Compound, Case, Functional, Remark, Reacting Si-Cl distance at the transition state [Å], Reacting Mo-O distance at the transition state [Å], Reacting Si-O distance at the transition state [Å], Reacting Mo-Cl distance at the transition state [Å]
"hydroxylated (-111) surface of monoclinic ZrO2, with 4.5 bridging OH groups per nm²", "reaction O-[C5H13O2Si]* + MoCl5 → O-MoCl4* + [C5H13O2Si]Cl* at a full inhibitor layer of trimethoxy(propyl)silane (bound by Si(nPr)(OMe)3 + H* → SiC5H13O2* + CH4O; 2.3 per nm²), less one molecule per cell,, in-plane cell area 1.33 nm²", r2SCAN+rVV10, an unconfirmed saddle; other bonds change too, 3.00, 1.77, 1.86, 2.66
amorphous HfO2 film surface with an areal OH density of 6.7/nm², "reaction O-[C4H12NSi]* + MoO2Cl2 → O-MoO2Cl* + [C4H12NSi]Cl at a full inhibitor layer of bis(dimethylamino)dimethylsilane (bound by SiMe2(NMe2)2 + H* → SiC4H12N* + C2H7N; 1.7 per nm²), less one molecule per cell,, in-plane cell area 1.19 nm²", r2SCAN+rVV10, one patch of a glass that a learned potential made, 2.30, 1.92, 2.08, 2.77
amorphous Al2O3 film surface with an areal OH density of 7.2/nm², "reaction O-[C8H11O2Si]* + MoCl5 → O-MoCl4* + [C8H11O2Si]Cl at a full inhibitor layer of trimethoxy(phenyl)silane (bound by SiPh(OMe)3 + H* → SiC8H11O2* + CH4O; 1.8 per nm²), in-plane cell area 1.11 nm²", r2SCAN+rVV10, an unconfirmed saddle; one patch of a glass that a learned potential made; the slab has a lower form, 2.14, 1.74, 2.06, 2.92